r2SCAN gives a Ga atom (with a share of the trapped electrons; neighbours O at 1.89, 1.90 and 1.90 Å; nearest metal In at 2.70 Å; 1.47 Å from the defect) at an O vacancy (charge 0; the missing O was bonded to 1 In and 2 Ga; nearest metals Ga at 1.5 Å, In at 1.5 Å, Ga at 2.5 Å, Ga at 3.3 Å and In at 3.4 Å) in amorphous InGaO_x (In/Ga = 1/2) (remark: a learned potential made the glass) a defect-induced increase in the s-electron population of the atom's sphere of 0.09.